| formula | symmetry | method | calculated energy band gap [eV] |
|---|---|---|---|
| rhombohedral ordered Ge₀.₁₂₅Si₀.₈₇₅N₂ | R3̄ | G0W0 with spin-orbit coupling | 6.44 |